At the DD-PBE0 on HSE06 geometries level, C on Al's site next to Zn on Al's site in alpha-Al2O3 (R-3c) (charge -1, spin 1/2, about C1 symmetry) shows a net spin on all the Al atoms of 0.05 electrons, a net spin on all the C atoms of 0.68 electrons, a net spin on all the O atoms of 0.27 electrons and a net spin on all the Zn atoms of 0.00 electrons.
According to r²SCAN on HSE06 geometries, substitutional Mg on the Al site paired with a missing N atom in aluminum nitride (AlN) (charge -1, spin 1/2, about Cs symmetry) has a net spin on all the Al atoms of 0.66 electrons, a net spin on all the Mg atoms of 0.06 electrons and a net spin on all the N atoms of 0.28 electrons.